First-principles data

Compound & Space group & Case & Functional & Mean QTAIM charge q(S) of 3 atoms 2.5 Å from the centre of the defect [e] & Mean QTAIM charge q(Mo) of 2 atoms 2.5 Å from the centre of the defect [e] & Mean QTAIM charge q(Mo) of 2 atoms 3.4 Å from the centre of the defect [e] & Mean QTAIM charge q(S) of 2 atoms 3.6 Å from the centre of the defect [e] & Mean QTAIM charge q(S) of 2 atoms 4.0 Å from the centre of the defect [e] & Mean QTAIM charge q(Mo) of 2 atoms 4.2 Å from the centre of the defect [e] \\
\hline
2H-MoS2 & P63/mmc & Cl on S's site next to Re on Mo's site, 2H polytype, at the measured lattice, charge 0 & r2SCAN meta-GGA & -0.60 & 1.25 & 1.26 & -0.56 & -0.60 & 1.25 \\